TlCu2TaS4 [Ama2, no. 40], (001) in-plane biaxial strain of +2.4% / PBEsol / electron effective mass: 0.86 m_e
ordered ScGa0.5Al0.5S3 [Cm, no. 8] / LDA / electron effective mass: 0.43 m_e
YScTa2O8 [Cm, no. 8] / r2SCAN (remark: doubtful) / electron effective mass: 1.96 m_e
GeSiC2 [P-4m2] / LDA / electron effective mass: 0.31 m_e
ordered Si0.25Ge0.75C [P-43m, no. 215], uniaxial strain ∥ [001]: +2% / PBEsol / electron effective mass: 0.39 m_e
CuGaAsCl [I212121], at 8 GPa / MS2 (remark: doubtful) / electron effective mass: 0.50 m_e
NaTa3O8 [Pmmn, no. 59] / SCAN / electron effective mass: 1.07 m_e
cubic perovskite potassium trifluorozincate, -2.25% uniaxial deformation along [001], cell otherwise fixed / PBEsol / electron effective mass: 0.44 m_e
ordered Mg0.5Cd0.5Te [P3m1, no. 156], (0001) in-plane biaxial strain of +1.5% / WC / electron effective mass: 0.11 m_e
BaCuOF [P4/nmm, no. 129] / PBE / electron effective mass: 0.43 m_e
Ge3C5 [P-43m, no. 215] / PBEsol / electron effective mass: 0.34 m_e
B2NP [Cmm2, no. 35], at a pressure of 1 GPa / PBE+D3(BJ) / electron effective mass: 0.42 m_e
ordered LiTa0.5Nb0.5O3 [Amm2, no. 38], (100) in-plane biaxial strain of +3% / PBEsol (remark: doubtful) / electron effective mass: 2.81 m_e
ordered Sn0.5Ge0.5S0.25Se0.75 [Pm, no. 6], (001) in-plane biaxial strain of -1.5% / rVV10 / electron effective mass: 0.26 m_e
WMoS2Se2 [Pm], -1.5% biaxial strain in the (001) plane / GFN1-xTB (tight binding) (remark: doubtful: it relaxed to a cell whose proportions differ from the given one's by over 8%) / electron effective mass: 0.73 m_e
ordered Mg0.25Cd0.25Zn0.5S [Amm2, no. 38], +3.6% (010) biaxial strain, out-of-plane dimension fixed / WC / electron effective mass: 0.16 m_e
NaSbF6 [Fm-3m], -0.8% uniaxial strain along [110] / PBEsol / electron effective mass: 0.91 m_e
ordered Ca0.5Sr0.5HfO3 [Amm2, no. 38] / LDA / electron effective mass: 0.77 m_e
ordered Sc0.25Al0.75N [Cm, no. 8], fixed GaAl3N4 cell / LDA / electron effective mass: 1.08 m_e
magnesium telluride [P6_3mc, no. 186], at a pressure of 3 GPa / PBE / electron effective mass: 0.18 m_e
ordered In0.25Ga0.75Se0.75S0.25 [P3m1, no. 156], uniaxial strain ∥ [0001]: +0.5% / LDA / electron effective mass: 0.11 m_e
ordered W0.5Mo0.5S2 [P-6m2, no. 187], (0001) in-plane biaxial strain of +2.4% / PBEsol+SOC / electron effective mass: 0.61 m_e
Mg3ZnCd2S3Se3 [Cm, no. 8], uniaxial strain ∥ [010]: +1.5% / r2SCAN / electron effective mass: 0.19 m_e
h-BN [P63/mmc], -1% biaxial strain in the (0001) plane / rev-vdW-DF2 / electron effective mass: 0.52 m_e